Calculated properties

HSE06 run on trigonal AlSiTe3 in P-31m finished: calculated electronic band gap = 1.69 eV
DD-RSH-CAM with spin-orbit coupling run on chalcopyrite CuGaSe2 in I-42d finished: calculated electronic band gap = 1.85 eV [experiment: band gap = 1.67 eV (chalcopyrite, direct)]
HSE06 run on trigonal Mg2WTe2Cl4 in P3m1 finished: calculated electronic band gap = 1.33 eV
GW (G0W0@r²SCAN) run on cubic perovskite CsSnBr3, start: r²SCAN finished: calculated electronic band gap = 1.16 eV
r²SCAN+D4 run on triclinic Ga2Se5 in P-1 finished: calculated electronic band gap = 1.72 eV
DD-RSH-CAM with spin-orbit coupling run on RbGeBr3 in R3m finished: calculated electronic band gap = 1.61 eV [experiment: RbGeBr3 (perovskite): band gap = 2.74 eV]
HSE06 run on rhombohedral RbTlSb2Te4 in R-3m finished: calculated electronic band gap = 0.76 eV
r²SCAN+rVV10 run on tetragonal LiAgBeF4 in I-4 finished: calculated electronic band gap = 3.31 eV